binary-encounter-Bethe (BEB) theory on G0W0 levels//ωB97X-D3(BJ) predicts that gaseous ReO (name: rhenium monoxide) (remark: not checked against measurements; a ground state's spin is unsure; lacks the spin-orbit correction) has a maximum of the total ionization cross section σ_ion(E) for electron collisions of 7.79 Å² and an electron energy at the peak of the ionisation cross section of 70 eV.
binary-encounter-Bethe (BEB) theory on G0W0 levels//ωB97X-D3(BJ) gives gaseous As(NMe2)2 (name: bis(dimethylamido)arsenic) (remark: this method missed its lab check) a maximum of the total ionization cross section σ_ion(E) for electron collisions of 21.9 Å².